1. orthorhombic Hf2MgO5 (No. 63), +0.5% equibiaxial strain in (010): GGA-PBEsol strain-induced change in total energy 0.458 meV/atom, mean biaxial stress (tension positive) 1.337 GPa
2. orthorhombic ordered Ge0.5Si0.5O2 (No. 31), +2.4% biaxial strain parallel to (001), zero out-of-plane strain: rigid-ion Morse (force field) strain-induced change in total energy 21.70 meV/atom, mean biaxial stress (tension positive) 15.49 GPa
3. monoclinic Nb2TaP3 (No. 8), sheared by +4.5% between the [001] and [010] axes: GGA-PBEsol strain-induced change in total energy 20.05 meV/atom, shear stress 9.146 GPa
4. monoclinic ordered Sn0.25Ge0.25Si0.5O2 (No. 6), -0.75% equibiaxial strain in (100): GGA-PBEsol strain-induced change in total energy 1.583 meV/atom, mean biaxial stress (tension positive) -3.239 GPa
5. 3R-molybdenum(IV) selenide, -2% equibiaxial strain in (0001): GFN1-xTB (tight binding) (remark: doubtful: it relaxed to a cell whose proportions differ from the given one's by over 8%) strain-induced change in total energy 8.025 meV/atom, mean biaxial stress (tension positive) -3.300 GPa
6. AsSbSeTe2, freestanding sheet, ε_biax = +1.5% in plane: GGA-PBEsol strain-induced change in total energy 3.697 meV/atom, avg. in-plane σ_2D (tension > 0) 1.361 N/m
7. GeSiCSn (P3m1), +2.4% biaxial strain in the (0001) plane, other dimensions held: HSE06 hybrid DFT (remark: doubtful: it includes the strain energy of another functional's geometry) strain-induced change in total energy 29.90 meV/atom
8. half-Heusler TiCoSb (F-43m), -2% biaxial strain in the (111) plane: LAK strain-induced change in total energy 12.20 meV/atom, mean biaxial stress (tension positive) -5.705 GPa
9. monoclinic ordered Sn0.5Ge0.5Se0.125Te0.875 (No. 8), -1.5% equibiaxial strain in (100): r2SCAN meta-GGA strain-induced change in total energy 2.795 meV/atom, mean biaxial stress (tension positive) -0.970 GPa
10. tetragonal Pt3CoHf2Si4 (No. 115), +4.5% equibiaxial strain in (001): MACE-MPA-0 (machine-learned potential) strain-induced change in total energy 33.47 meV/atom, mean biaxial stress (tension positive) 6.988 GPa
11. monoclinic silver indium tungsten oxide (AgInW2O8) (No. 13), -1.6% equibiaxial strain in (001): r2SCAN meta-GGA strain-induced change in total energy 4.012 meV/atom, mean biaxial stress (tension positive) -2.978 GPa
12. cubic stannous telluride, +2% biaxial strain parallel to (001), zero out-of-plane strain: GGA-PBEsol strain-induced change in total energy 10.03 meV/atom, mean biaxial stress (tension positive) 2.454 GPa
13. wurtzite indium mononitride, +3% biaxial strain parallel to (0001), zero out-of-plane strain: GFN1-xTB (tight binding) strain-induced change in total energy 15.90 meV/atom, mean biaxial stress (tension positive) 4.562 GPa
14. monoclinic ordered Si0.125Ge0.875 (No. 8), -1% equibiaxial strain in (010): PET-OMAD-S (machine-learned potential) strain-induced change in total energy 2.072 meV/atom, mean biaxial stress (tension positive) -1.477 GPa
15. monoclinic Ta4ZrC5 (No. 12), +0.8% equibiaxial strain in (001): PET-MAD-S 1.6 (machine-learned potential) strain-induced change in total energy 2.399 meV/atom, mean biaxial stress (tension positive) 4.045 GPa
16. tetragonal ordered Cd0.5Hg0.5BrI (No. 115), +1% [110] uniaxial strain, lateral dimensions fixed: PBE+D3(BJ) strain-induced change in total energy 0.164 meV/atom, uniaxial stress σ (positive in tension) 0.200 GPa
17. rhombohedral ordered Sc0.8Al0.2N (No. 166), -3.6% biaxial strain parallel to (0001), zero out-of-plane strain: PET-MAD-S 1.6 (machine-learned potential) strain-induced change in total energy 51.41 meV/atom, mean biaxial stress (tension positive) -23.27 GPa
18. tetragonal InSc2Y2N5 (No. 139), -2.4% equibiaxial strain in (001): PET-OMAD-S (machine-learned potential) strain-induced change in total energy 17.76 meV/atom, mean biaxial stress (tension positive) -9.979 GPa
19. rhombohedral Mn4AgO8 (No. 166), +2.4% [11-20] uniaxial strain, lateral dimensions fixed: MACE-MPA-0 (machine-learned potential) strain-induced change in total energy 1.930 meV/atom, uniaxial stress σ (positive in tension) 3.742 GPa
20. SnSiO4 (Cmmm), +1.5% biaxial strain in the (001) plane: PBEsol+D3(BJ) strain-induced change in total energy 5.625 meV/atom, mean biaxial stress (tension positive) 5.825 GPa
21. trigonal ordered Cd0.25Zn0.75S0.5Se0.5 (No. 156), uniaxial strain ε = +1.2% along [1-100]: GGA-PBE strain-induced change in total energy 0.607 meV/atom, uniaxial stress σ (positive in tension) 0.784 GPa
22. cubic SrTiO3 (Pm-3m), +3% uniaxial strain along [001], other dimensions held: PET-OMat-S (machine-learned potential) strain-induced change in total energy 9.621 meV/atom, uniaxial stress σ (positive in tension) 7.949 GPa
23. rhombohedral diiron trioxide (Fe2O3) (No. 167), -1.5% equibiaxial strain in (0001): rigid-ion Morse (force field) strain-induced change in total energy 5.514 meV/atom, mean biaxial stress (tension positive) -6.290 GPa
24. beta-Si3N4 (P63/m), +1.5% biaxial strain in the (0001) plane, other dimensions held: PET-OMat-S+D3(BJ) (machine-learned potential) strain-induced change in total energy 8.368 meV/atom, mean biaxial stress (tension positive) 8.351 GPa